Computed values

CoPuC₂ (space group No. 38), biaxially strained by +0.75% in the (001) plane by GGA-PBEsol => distance from plutonium to the furthest atom in its first coordination sphere 2.957 Å, strain perpendicular to the (001) plane -0.672 %